K3NiO2 (P42/mnm) by r2SCAN meta-GGA → μ_0M 0.092 T
Pu2Cl5 (C2/c) by r2SCAN+U → μ_0M 0.70 T
Sc3ZrSn2 (Cmmm) by r2SCAN meta-GGA → μ_0M 0.19 T, Fermi-level spin polarization 24 %
Ba2GaAmSe5 (P-1) by r2SCAN+rVV10 → μ_0M 0.26 T, Fermi-level spin polarization 100 %
BaSr2RhIn (P4/mmm) by r2SCAN meta-GGA → μ_0M 0.054 T, Fermi-level spin polarization -8 %
Cs2IrBr4Cl2 (I4/mmm) by r2SCAN+rVV10 → μ_0M 0.041 T, Fermi-level spin polarization -100 %
Mn4Ni15Si (P4/mmm) by r2SCAN meta-GGA → μ_0M 1.21 T, Fermi-level spin polarization -33 %
InRh5S8 (F-43m) by r2SCAN meta-GGA → μ_0M 0.092 T, Fermi-level spin polarization -99 %
NaBaNpCl6 (P-31c) by r2SCAN+U → μ_0M 0.16 T
Ti4MoCo (Cmmm) by r2SCAN meta-GGA → μ_0M 0.40 T, Fermi-level spin polarization 10 %
Ba2NpRuO6 (Fm-3m) by r2SCAN meta-GGA → μ_0M 0.081 T
BaSr3Ni (Pm-3m) by r2SCAN meta-GGA → μ_0M 0.019 T, Fermi-level spin polarization -51 %